Calculated properties

r²SCAN predicts that an O atom (bonded to 2 In and 1 Zn; 3.74 Å from the defect) at an O vacancy holding two H (charge 0; as two H on metals; the missing O was bonded to 2 In and 1 Ga; nearest metals Ga at 1.9 Å, In at 2.0 Å, In at 2.5 Å, Zn at 3.1 Å and Ga at 3.4 Å) in amorphous InGaZnO4 (cooled at 3 K/ps) (remark: not checked against measurements; a learned potential made the glass; with the core hole its sign may differ) has an initial-state O 1s binding-energy shift (relative to its element's mean in the defect-free film) of -0.43 eV and an initial-state O 1s binding-energy shift (relative to the same atom without the defect) of 0.03 eV.